We ran r²SCAN+rVV10 on Pb2TeSe (space group R-3m, rhombohedral) and found that its Pb 6s orbital occupancy per atom is 1.9, its band center ε_6s − E_VBM of occupied Pb states is -7.59 eV, its Pb 6p orbital occupancy per atom is 1.7, its Te 5s orbital occupancy per atom is 1.8, its band center ε_5s − E_VBM of occupied Te states is -10.76 eV and its Te 5p orbital occupancy per atom is 4.4.

We ran r²SCAN on La2ScNiIr2Sn3 (space group Amm2, orthorhombic) and found that its Ni 3d orbital occupancy per atom is 8.9, its nickel 3d band centre (filled states only, Fermi level at zero) is -2.06 eV, its Ir 5d orbital occupancy per atom is 8.1, its iridium 5d band centre (filled states only, Fermi level at zero) is -2.51 eV, its Sn 5s orbital occupancy per atom is 1.4 and its tin 5s band centre (filled states only, Fermi level at zero) is -7.76 eV.